compound & space group & method & share of sunlight that a flat surface absorbs [%] & plasmonic quality −ε1/ε2 at 633 nm & reflectance at 633 nm [%] & transmittance of daylight through a film 10 nm thick [%] & contrast of the reflectance between polarisations at 633 nm [points] & mean ε2 of the transitions between bands from 800 to 2500 nm \\
\hline
BaPdIn2 & Cmcm & r²SCAN & 41 & 0.22 & 52 & 33 & 14 & 32.0 \\